Ru at the Σ13 symmetric tilt grain boundary of fcc Cu with boundary plane (320) and tilt axis [001], solute at the Cu site with the most free volume, 1 atom per 0.69 nm² by r2SCAN (remark: this method missed its lab check) → energy of the segregated solute minus that of the solute on a substitutional site in bulk Cu -0.17 eV